DFT results

ilmenite-type magnesium metastannate, (0001) in-plane biaxial strain of -0.5% by DFT-PBEsol → cell parameter a 5.253 Å, cell parameter along the c axis 14.15 Å, crystallographic density Dx 5.628 g/cm³, ⟨dNN⟩ 2.040 Å, minimum first-shell distance around O 2.037 Å, distance from O to its farthest first-shell neighbor 2.183 Å; vs experimental value: unstrained MgSnO3 (ilmenite, R-3): a = 5.25, c = 14.09 Å (X-ray diffraction)
Ni3Cu3Sn2 (Pm, no. 6), at 5 GPa by DFT-PBEsol → cell parameter a 4.551 Å, unit-cell parameter b 4.219 Å, cell parameter along the c axis 5.274 Å, crystallographic density Dx 9.907 g/cm³, ⟨dNN⟩ 2.540 Å, minimum first-shell distance around Sn 2.595 Å
molybdenum(VI) oxide, ultrathin sheet by DFT-PBE → cell parameter a 3.679 Å, unit-cell parameter b 3.930 Å, ⟨dNN⟩ 1.766 Å, vertical distance between the top and bottom atoms 6.383 Å
Re2N3F3 (C2, no. 5), under uniaxial strain of +0.75% in the [001] direction by DFT-PBEsol → cell parameter a 8.498 Å, unit-cell parameter b 5.159 Å, cell parameter along the c axis 4.638 Å, crystallographic density Dx 7.728 g/cm³, ⟨dNN⟩ 1.857 Å, minimum first-shell distance around F 1.984 Å